tetragonal BeNi2F6 (P42/mnm); r2SCAN; heat of formation: -2.55 eV/atom
tetragonal CrVO4 (I41md); PBE; heat of formation: -2.14 eV/atom
rhombohedral Ni3Al2 (R-3m); r2SCAN; heat of formation: -0.55 eV/atom
trigonal Cs2MgCrH6 (P-3m1); r2SCAN; heat of formation: -0.27 eV/atom